Mg2SbAs3 [Cmc21]
functional: HLE17
median optical transition energy: 3.500 eV

monoclinic TiSnSSe3 [Pm]
functional: DFT-LDA
remark: doubtful: it includes the strain energy of another functional's geometry
enthalpy of formation: -0.7 eV/atom

rock-salt scandium monoselenide [Fm-3m], Pt_Sc, 1/16 substitution
functional: rev-vdW-DF2
density of states within about 0.4 eV of the Fermi energy: 0.599 states/eV per atom

orthorhombic Sr2SnO4 (strontium orthostannate) [Cmce], Ga_Sn, 1/4 substitution
functional: AM05
remark: doubtful: it includes the strain energy of another functional's geometry
substitution energy: 1.6 eV

triclinic LaSeO3F [P-1], (010) surface plane, film thickness 13.4 Å
functional: SevenNet-0 (machine-learned potential)
specific surface energy: 0.5 J m-2

monoclinic ordered Zr0.5Ti0.5SSe [P2/m], 2D slab, 2L
functional: DFT-LDA
electron work function: 5.8 eV

Sr3V2O8 [C2]
functional: BLYP
remark: doubtful
average electron effective mass: 2.09 mₑ

monoclinic Cr16CoNi [C2/m]
functional: DFT (PBEsol)
V/N: 11 Å3/atom

tetragonal Nb4Mn5Al [P4/mmm]
functional: DFT (PBEsol)
net magnetic moment μ: 0.1 μB/atom

tetragonal Ag2CuSnSe4 [I-4], Ag_i (q = 0), 32-atom supercell, elemental reference states
functional: HSE06 hybrid DFT
remark: doubtful: it includes the strain energy of another functional's geometry
formation enthalpy: -0.2 eV

CsCl-type VRu
functional: r2SCAN meta-GGA
density of states within about 0.4 eV of the Fermi energy: 1.575 states/eV per atom

tetragonal HgP2 [P4_32_12], (100) surface plane, film thickness 7.9 Å
functional: vdW-DF
remark: doubtful: it includes the strain energy of another functional's geometry
specific surface energy: 0.7 J m-2

RbCl2F [P4/mmm]
functional: r2SCAN+rVV10
remark: doubtful
reciprocal of the direction-averaged inverse hole effective mass: 2.245 mₑ

tetragonal Co3Ni2Al5 [P4/mmm], (101) surface plane, film thickness 11.1 Å
functional: DFT (PBEsol)
density of states within about 0.2 eV of the Fermi energy: 0.541 states/eV per atom
spin polarisation in the vicinity of the Fermi level: -9.42 %
maximum atom-resolved spin moment: 1.256 μ_B

zircon gadolinium vanadate
functional: HSE06 hybrid DFT
theoretical largest eigenvalue gap in the neighborhood of the Fermi level: 4.464 eV
theoretical highest occupied to lowest unoccupied eigenvalue gap: 4.464 eV
maximum atom-resolved spin moment: 6.843 μ_B

copper aluminate spinel
functional: DFT (PBEsol)
net magnetic moment μ: 0.1 μB/atom

trigonal lithium potassium sulfate, Zn_Li, 1/6 substitution
functional: OFR2
theoretical largest eigenvalue gap in the neighborhood of the Fermi level: 2.402 eV
theoretical highest occupied to lowest unoccupied eigenvalue gap: 1.138 eV

hexagonal Ru5Pt [P-6m2], (11-20) surface plane, film thickness 4.1 Å
functional: DFT (PBEsol)
density of states within about 0.2 eV of the Fermi energy: 1.555 states/eV per atom

monoclinic Au4Cu2Zn3 [C2/m]
functional: r2SCAN meta-GGA
V/N: 15 Å3/atom

tetragonal ordered Mg3In0.5Al0.5 [P4/mmm], Ag_Mg (next to 2 Al, 2 In and 8 Mg), dopant: Ag, 4.17%
functional: r2SCAN meta-GGA
lattice parameter a: 4.406 Å
unit cell dimension c: 8.739 Å
average bond length at the dopant site (12 nearest neighbors): 3.061 Å
per-atom volume change ΔV/V_0: -1.301 %

monoclinic MgGeN2 (magnesium germanium nitride) [P2_1/c], (010) surface plane, film thickness 9.8 Å
functional: DFT (PBEsol)
electron affinity (EA): 3.4 eV

La8Ge3Se5 [R-3m], P substituting for Se (site 1 of 3), 1 in 10
functional: DFT-LDA
remark: doubtful: it includes the strain energy of another functional's geometry
substitution energy: 1.1 eV

tetragonal BeZn3S4 [I-42m], (100) surface plane, film thickness 7.8 Å
functional: DFT-LDA
electron affinity (EA): 5.4 eV

tetragonal Nb5S4 [I4/m], (101) surface plane, film thickness 12.5 Å
functional: HSE06 hybrid DFT
electron work function: 3.6 eV

rhombohedral InBiTe2 [R-3m], (11-20) surface plane, film thickness 4.5 Å
functional: HSE06 hybrid DFT
remark: doubtful: it includes the strain energy of another functional's geometry
specific surface energy: 0.2 J m-2

rhombohedral Na2Li2SrP2 [R-3m], (11-20) surface plane, film thickness 6.6 Å
functional: r2SCAN+D3(BJ)-ATM
electron affinity (EA): 2.5 eV

rhombohedral La2Pd6P [R-3m], (0001) surface plane, film thickness 5.7 Å
functional: HISS
electron work function: 4.5 eV

cubic Sr2AlNbO6 (strontium aluminum niobate) [Fm-3m], Fe_Al, 1/4 substitution
functional: DFT (PBEsol)
total spin magnetic moment of the cell: 5 μ_B
maximum atom-resolved spin moment: 3.863 μ_B

SrS3 (strontium trisulfide), (100)-oriented slab, approximately 13 Å thick, with Te on the outermost S sites
functional: DFT-LDA
E_vac − E_VBM: 5.4 eV

cubic perovskite strontium germanate
functional: DFT (PBEsol)
density of states within about 0.4 eV of the Fermi energy: 0.089 states/eV per atom

Pa3As4 [I-43d], Bi substituting for As, 1 in 16
functional: r2SCAN+D3(BJ)-ATM
substitution energy: 2.1 eV

hexagonal Ni2Ge (dinickel germanide) [P6_3/mmc], Ta_Ge, dopant: Ta, 16.7%
functional: DFT (PBEsol)
density of states within about 0.4 eV of the Fermi energy: 0.521 states/eV per atom